First-principles data

* Co₂Fe₇ (P3̄m1), (101̄6)-oriented surface: r2SCAN meta-GGA WF 4.15 eV
* Ta2Fe7 (Fmmm), (101) surface: r2SCAN meta-GGA WF 4.30 eV
* Y3IrO (Cmcm), (010) surface: r²SCAN+rVV10 WF 3.21 eV
* UPd2Al3 (P6/mmm), (11-20) surface: r2SCAN meta-GGA WF 4.09 eV
* GeNb₅ (Cmmm), (110)-oriented surface: r2SCAN meta-GGA WF 4.28 eV
* ScWSi (Pnma), (210) surface: r2SCAN meta-GGA WF 4.35 eV
* Ag₂Pd₇ (P3̄1m), (101̄0)-oriented surface: RPBE WF 4.51 eV
* BaGe₂Li₂Mg₂ (R3̄m), (0001)-oriented surface: r²SCAN+rVV10 WF 1.65 eV